Computed values

ordered Ba0.5Sr0.5Cu4 [Cmcm] by DFT (PBE) -> formation energy -0.05 eV/atom
cubic-phase BN containing 10^18.5 Be atoms/cm³ after growth at 1600 °C with anion share 1 by r²SCAN -> supersaturation -0.835 eV
hexagonal tungsten carbide by r²SCAN+rVV10 -> formation energy -0.21 eV/atom; vs measured: formation enthalpy -38 kJ/mol (298 K)
SrPt3P [P4/nmm] by r2SCAN meta-GGA -> volume 18.4 Å³/atom